We ran r2SCAN+rVV10 on m-phase Hf0.5Zr0.5O2 (P21/c) with a tellurium content of 6.25% of all cations (fully relaxed Hf15Zr15Te2O64 supercell, one special quasi-random structure) and found that its mean Bader charge of Te is 2.49 e, its mean Bader charge of Hf is 2.72 e, its mean Bader charge of Zr is 2.69 e and its mean Bader charge of O is -1.35 e.
When m-phase ZrO2 (P21/c) with a tellurium content of 3.12% of all cations (fully relaxed Zr31TeO64 supercell, one special quasi-random structure) is calculated with r2SCAN+rVV10, the mean Bader charge of Te is 2.49 e, the mean Bader charge of Zr is 2.68 e and the mean Bader charge of O is -1.34 e.
We ran r2SCAN+rVV10 on polar orthorhombic (Pca21) Hf0.5Zr0.5O2 with Te on 3.12% of the cation sites (stress-free, one quasi-random Zr16Hf15TeO64 cell) and found that its mean Bader charge of Te is 2.49 e, its mean Bader charge of Hf is 2.73 e, its mean Bader charge of Zr is 2.69 e and its mean Bader charge of O is -1.35 e.